Calculated properties

compound & symmetry & case & functional & remark & d_NN(Be–O) at q = +3 [Å] & magnitude of the Be displacement from its lattice site for defect charge +3 [Å] & d_NN(Be–O) at q = +1 [Å] & magnitude of the Be displacement from its lattice site for defect charge +1 [Å] & d_NN(Be–O) at q = 0 [Å] & magnitude of the Be displacement from its lattice site for defect charge 0 [Å] \\
\hline
YAG (yttrium aluminium garnet) & Ia-3d & Be incorporated on the Y sublattice & DD-RSH-CAM & this charge state isn't settled & 1.58 & 0.97 & 1.56 & 1.39 & 1.56 & 1.39 \\